Simulation summary

| crystal | space group | theory | modulus of rigidity [GPa] | Young's modulus E [GPa] |
|---|---|---|---|---|
| SrPa<sub>2</sub>O<sub>6</sub> | Immm, #71 | r²SCAN | 64 | 173 |
| Mn<sub>2</sub>Co<sub>5</sub>Si<sub>12</sub> | P4/mmm, #123 | r²SCAN | 80 | 209 |
| Gd<sub>2</sub>GaHf<sub>3</sub>N<sub>3</sub> | C2/m, #12 | r²SCAN | 108 | 265 |
| Cs4Ta2S11 | Pca21 | r²SCAN+rVV10 | 9 | 23 |
| SiB3 | Imma | r²SCAN | 139 | 325 |
| BaAuBi | P63/mmc | r²SCAN+rVV10 | 25 | 65 |
| HfTi<sub>3</sub>O<sub>8</sub> | C222, #21 | r²SCAN+rVV10 | 54 | 150 |
| Ag2CdSiS4 | P21/c | r²SCAN | 15 | 39 |
| Cu4WO5 | I-4 | r²SCAN+U+rVV10 | 13 | 35 |
| InGaO<sub>3</sub> | Pnma, #62 | r²SCAN | 88 | 231 |
| NaCaSiTe<sub>3</sub> | C2/m, #12 | r²SCAN | 13 | 33 |
| CsIr<sub>2</sub>Al<sub>9</sub> | I4<sub>1</sub>/amd, #141 | r²SCAN | 61 | 149 |
| Mg<sub>3</sub>Ta<sub>4</sub>O<sub>12</sub>F<sub>2</sub> | P2<sub>1</sub>/c, #14 | r²SCAN | 87 | 221 |
| Lu<sub>8</sub>Hf<sub>6</sub>O<sub>23</sub> | P1, #1 | r²SCAN | 79 | 205 |
| TiTaWC<sub>3</sub> | Cmcm, #63 | r²SCAN | 230 | 561 |
| Ni<sub>4</sub>Pd<sub>5</sub> | Immm, #71 | r²SCAN | 67 | 179 |